[optB88-vdW] Pb5Se2Sn2Te5 (Cm), substitutional aluminum on the tin site (Al(Sn)) (next to 3 Se and 3 Te), 1 out of 6 (remark: doubtful: it includes the strain energy of another functional's geometry): substitutional energy = 0.41 eV
[PBEsol+DMFT] MgRh2Ta (P4/mmm), (1 1 0) facet, 4.3-Å-thick slab: calculated band gap Eg = 0.00 eV